Computed values

Q: What does r2SCAN give for the (100) surface of Zn6PdO8 [Fm-3m]?
A: The surface energy is 0.94 J/m2.

Q: What does r2SCAN+rVV10 give for Cs2Ta2Te3S3 [C2]?
A: The density is 5.68 g/cm³, the energy above competing phases is 38 meV/atom and the cohesive energy is 4.58 eV/atom.